First-principles data

Calculations on ScAgO2 (P63/mmc) with GGA-PBEsol (remark: without LO-TO splitting) yield a highest Γ-point phonon frequency of 672 cm^-1. Calculations on tetragonal AuPd (I41/amd, No. 141) with TM yield a theoretical Eg of 0.0 eV.